Simulation summary

With HISS, we obtain for a near-interface N_O defect in a-Al2O3/In2O3(001) (bixbyite) (depth into In2O3 (bixbyite) from interface 1: 7.2 Å) (remark: one site in one model; a metastable level in HSE06; the same calculation in HSE06 missed its lab check) a +2/+1 transition level above the VBM of bixbyite In2O3 of 2.30 eV and a +1/0 transition level above the VBM of bixbyite In2O3 of 1.84 eV.